Calculated properties

crystal	functional	remark	total dielectric constant (electronic + ionic)
melt-quenched amorphous Si0.61Y0.39O1.451N0.236	DFT (r2SCAN)	a learned potential made the glass	10.9
melt-quenched amorphous 71.9SnO2·24SiO2·4.2In2O3	DFT (r2SCAN)	a learned potential made the glass	11.4